hybrid DFT (HSE06) run on LaZrOSe2 [C2/m] finished: calculated Eg (direct) = 0.65 eV
r2SCAN with spin–orbit coupling run on K3SbBr2F6 [C2/m, No. 12] finished: spin-orbit-induced spin splitting in the valence band = 0.00 meV, VB spin-splitting coefficient α = 0.00 eV Å, conduction-band spin splitting Δc = 0.00 meV, linear spin-splitting coefficient of the conduction band = 0.00 eV Å